Computed values

* CuAl$_{2}$ (I4/mcm), substitutional K on the Cu site: r²SCAN local magnetic moment on K 0 μ_B, relaxation volume 32.6 Å^3, shortest K-Cu interatomic distance 2.61 angstrom, shortest K-Al interatomic distance 2.72 angstrom